Calculated properties

formula  space group  case  functional  remark  Zn 2p XPS chemical shift relative to the defect-free host [eV]
InGaZnO4  P2/m  Zn on In's site, Ga and Zn ordered in rows, charge -1, on the In site with 6 O at 2.15 to 2.21 Å, atom: Zn with 6 O at 2.09 to 2.22 Å, part of the defect  HSE06 ΔSCF on r²SCAN geometries  such values missed their lab check, which had only other elements  -0.35